Computed values

## a-SiO2 (4.1 OH/nm²), reaction O-H* + Hf(MeCp)2Me(OMe) → O-Hf(MeCp)2Me* + MeOH (Hf(MeCp)2Me(OMe) = methoxo(methyl)bis(methylcyclopentadienyl)hafnium) at a full inhibitor layer of acetic acid (bound by AcOH + OH* → C2H3O2* + H2O; 3.4 per nm²), less one molecule per cell,, 1.45 nm² cell, gas at 10 Pa
transition-state theory on HSE06-D3(BJ)//r²SCAN+rVV10 results
remark: not checked against measurements; one patch of a glass that a learned potential made; the slab has a lower form; with estimated vibrations
log₁₀ of the net reaction rate per surface site (s⁻¹) at 150 °C, side reactions ignored: -2.2
log₁₀ of the net reaction rate per surface site (s⁻¹) at 250 °C, side reactions ignored: -2.5
log₁₀ of the net reaction rate per surface site (s⁻¹) at 350 °C, side reactions ignored: -2.8